When the reaction O-H* + SiMeCl3 → O-SiMeCl2* + HCl (first ligand exchange) on α-cristobalite SiO2(101) with 4.9 single silanols per nm² (1.63 nm² cell) is calculated with HSE06-D3(BJ)//r2SCAN+rVV10 with a ωB97M-V cluster correction (remark: r2SCAN+rVV10 missed its lab check on barriers), the transition-state energy above the adsorbed reactants is 0.84 eV, the transition-state energy relative to the separated reactants is 0.27 eV, the reverse barrier from the adsorbed products is 1.31 eV and the overall energy barrier including desorption (largest rise from any state to a subsequent one) is 0.84 eV.
When the etch step (*Si)2(*SiCl)SiCl + HF(g) → (*Si)2SiClF + *SiHCl (HF breaking the Si-Si dimer bond) on chlorine-passivated Si(100)-2×1 surface with one chlorine atom on each dimer atom (1.18 nm² cell) is calculated with HSE06-D3(BJ)//r2SCAN+rVV10 (remark: r2SCAN+rVV10 missed its lab check on barriers), the intrinsic activation barrier (referenced to the adsorbed reactants) is 1.79 eV, the transition-state energy relative to the separated reactants is 1.66 eV and the reverse barrier height is 2.08 eV.